At the r²SCAN level, Ti4AgIn3 [I4/mmm] shows a nearest neighbours (Ag–In) of 2.94 Å, a nearest neighbours (In–In) of 2.94 Å and a nearest neighbours (Ti–Ti) of 2.94 Å.
According to r²SCAN, Fe5Ni6Zn [Immm] has a nearest neighbours (Fe–Ni) of 2.45 Å, a nearest neighbours (Ni–Zn) of 2.47 Å and a nearest neighbours (Fe–Fe) of 2.51 Å.
According to r²SCAN+rVV10, Sr6As2PCl3 [C2/m] has a nearest neighbours (Sr–P) of 2.99 Å, a nearest neighbours (Sr–As) of 3.04 Å and a nearest neighbours (Sr–Cl) of 3.20 Å.
At the r²SCAN level, Pu4Sn3O4 [I4/mmm] shows a nearest neighbours (Pu–O) of 2.29 Å, a nearest neighbours (Sn–Sn) of 3.04 Å and a nearest neighbours (Pu–Sn) of 3.43 Å.
At the r²SCAN level, Rh4Zn2GaGe [P4/mmm] shows a nearest neighbours (Rh–Ge) of 2.58 Å, a nearest neighbours (Rh–Zn) of 2.58 Å and a nearest neighbours (Rh–Ga) of 2.60 Å.
At the r²SCAN level, Co5Pt [P4/mmm] shows a nearest neighbours (Co–Co) of 2.45 Å and a nearest neighbours (Pt–Pt) of 2.61 Å.
According to r²SCAN, CaTa2F11 [Ibam] has a nearest neighbours (Ta–F) of 1.95 Å and a nearest neighbours (Ca–F) of 2.33 Å.
According to r²SCAN, BaPaUO6 [P-31c] has a nearest neighbours (U–O) of 2.16 Å, a nearest neighbours (Pa–O) of 2.19 Å and a nearest neighbours (Ba–O) of 2.75 Å.
According to r²SCAN+rVV10, NpBr3F [Ima2] has a nearest neighbours (Np–F) of 2.02 Å and a nearest neighbours (Np–Br) of 2.77 Å.
At the r²SCAN level, Ag7Te6F31 [P1] shows a nearest neighbours (Te–F) of 1.91 Å and a nearest neighbours (Ag–F) of 2.32 Å.
According to r²SCAN+rVV10, Na2InGaTe4 [I-4] has a nearest neighbours (Ga–Te) of 2.61 Å, a nearest neighbours (In–Te) of 2.79 Å and a nearest neighbours (Na–Te) of 3.06 Å.
At the r²SCAN level, Zr3GeCN [P-3m1] shows a nearest neighbours (Zr–C) of 2.26 Å, a nearest neighbours (Zr–N) of 2.30 Å and a nearest neighbours (Zr–Ge) of 2.86 Å.
According to r²SCAN, Y2Fe12As7 [P-6] has a nearest neighbours (Fe–As) of 2.39 Å and a nearest neighbours (Y–As) of 2.87 Å.
At the r²SCAN level, AgSeO4 [Pnma] shows a nearest neighbours (Se–O) of 1.62 Å and a nearest neighbours (Ag–O) of 2.12 Å.
At the r²SCAN+rVV10 level, BeSO4·4H2O [I-4c2] shows a nearest neighbours (H–O) of 0.99 Å, a nearest neighbours (S–O) of 1.48 Å and a nearest neighbours (Be–O) of 1.61 Å.
According to r²SCAN, LiCu3O2 [Ibam] has a nearest neighbours (Cu–O) of 1.87 Å and a nearest neighbours (Li–O) of 1.98 Å.